DFT results

When gaseous MgMeCl⁺ (doublet, cation of: chloro(methyl)magnesium) is calculated with ωB97X-D3(BJ), the distance between the magnesium and carbon atoms is 2.343 angstrom, the distance between the magnesium and chlorine atoms is 2.117 angstrom and the θ(C–Mg–Cl) is 179 deg.